PET-MAD-S 1.6 (machine-learned potential) run on InAl4Sb5 (I-4m2) finished: G_H = 24.79 GPa, polycrystalline Young's modulus (Hill) = 63.66 GPa, elastic constant C11 = 87.72 GPa, elastic constant C12 = 21.72 GPa, elastic constant C13 = 38.04 GPa, elastic constant C33 = 70.83 GPa
DFT-r2SCAN run on CaRuO3 (No. 167) (remark: doubtful) finished: G_H = 40.82 GPa, polycrystalline Young's modulus (Hill) = 114.5 GPa, elastic constant C11 = 336.8 GPa, elastic constant C12 = 173.2 GPa, elastic constant C13 = 136.9 GPa, elastic constant C33 = 235.9 GPa